Ge-I, point defect Ta$_{\mathrm{i}}$
functional: HSE06
remark: an unsure finite-size correction; a lower state may be missing; spin-orbit coupling matters here, and is left out; less sure for a partly filled d or f shell; this method missed its lab check
charge-state transition level (+1/0) referenced to the VBM: 0.57 eV
donor ionization energy (+1/0): 0.19 eV

a-InGaZnO$_{4}$ at a low density of 4.75 g/cm³, O atom (neighbours Ga at 1.84 Å (which has 4 O), Zn at 1.88 Å (3 O), In at 2.12 Å (5 O); 2.65 Å from the defect) at interstitial H (charge 0; as H on metal; nearest metals Zn at 1.6 Å, Ga at 3.5 Å, Ga at 4.1 Å, Ga at 4.2 Å and In at 4.4 Å)
functional: HSE06 on r2SCAN geometries
remark: a learned potential made the glass; this form is never the stable one in HSE06
l = 0 component of the spin population in the atom's PAW augmentation sphere: 0.006 electrons
p-orbital spin population in the atom's PAW sphere: 0.149 electrons

a-In-Ga-Zn-O (In:Ga:Zn = 1:4:1) containing an O_i defect, at a site where it rests at charge 0 as a peroxide ion, with O bonded to Ga at 1.85 Å, and O bonded to Ga at 1.87 Å, Ga at 2.26 Å, Fermi level at the conduction band minimum, against ½O2
functional: r2SCAN
remark: a learned potential made the glass; not checked against measurements, and a related check on crystals missed; a single hole may be bound too weakly; one site in one model; includes a lasting rearrangement of the glass; a lower form of another sort isn't counted
formation energy of the defect in the -1 charge state: -0.14 eV

isolated neutral O–Fe atom pair, lowest electronic state found, relative to the separate atoms
functional: scalar-relativistic MP2
remark: not checked against measurements; far from CCSD(T), as second order isn't enough
interaction energy at a separation of 1.1 Å: 7.683 eV
interaction energy at a separation of 1.2 Å: 1.785 eV

cyclo[CCCH$_{2}$CH$_{2}$CCHCHCH$_{2}$] surface species on rhodium (211)
functional: rev-vdW-DF2
Bader net charge Q$_{ads}$: -0.56 e
work function change upon adsorption at one adsorbate per 1.07 nm²: -0.75 eV
maximum harmonic vibrational wavenumber of the adsorbate: 2964 cm⁻¹

clean TiO$_{2}$ anatase (101), ordered monolayer of the thiol C12H10S (R-SH → RS* + H*, R = biphenyl-4-yl, H* on a surface anion), 3.45 molecules per nm², 2 per cell
functional: rev-vdW-DF2
remark: this kind of calculation missed its lab check; such changes were mostly too negative; protons moved, so the layer isn't quite the equation's product
WF shift vs. uncoated substrate (flat-band vacuum-level step): -0.91 eV

film of HfO$_{2}$ on SiO$_{2}$-covered Si(110), O atom (bonded to 1 Si at 1.62 Å and 1 Hf at 2.03 Å with an angle of 124°; 2.9 Å from the defect's centre; 0.8 Å into the amorphous HfO2 from the SiO2/HfO2 interface nearest the channel's upper face) at an O vacancy (charge 0; 1.6 Å into the amorphous SiO2 from the SiO2/HfO2 interface nearest the channel's upper face) in a stack
functional: PBEsol ΔSCF on HSE06 geometries
remark: atoms' shifts narrowly missed their lab check; one small model of the interface
O 1s BE shift vs. the same atom without the defect: 0.10 eV
contribution of initial-state effects to the oxygen 1s XPS shift compared with the same atom without the defect: 0.17 eV
final-state component of the O 1s CLS vs. the same atom in the defect-free cell: -0.07 eV

gaseous SiHBrI⁻, singlet, anion of: bromoiodosilyl radical
functional: ωB97X-D3(BJ)
Hirshfeld partial charge on silicon: -0.14 e
Hirshfeld partial charge on hydrogen: -0.14 e
Hirshfeld partial charge on bromine: -0.35 e
Hirshfeld partial charge on iodine: -0.37 e